Computed values

r2SCAN+rVV10//rev-vdW-DF2 predicts that CH2CHO* → CH2CH* + O* on Mo(110) (remark: not checked against measurements) has a ΔE_rxn (species adsorbed separately) of -1.77 eV.
optB88-vdW//r2SCAN+rVV10 predicts that the reaction O-H* + Hf(MeCp)2Me(OMe) → O-Hf(MeCp)2(OMe)* + CH4 (Hf(MeCp)2Me(OMe) = methoxo(methyl)bis(methylcyclopentadienyl)hafnium) on a-Ta2O5 slab with 4.7 surface OH per nm² (1.27 nm² supercell) (remark: r2SCAN+rVV10 missed its lab check on barriers; one patch of a glass that a learned potential made; the adsorbed molecule has a nearly broken bond; the slab has a lower form) has a surface reaction barrier starting from the adsorbed state of 0.59 eV.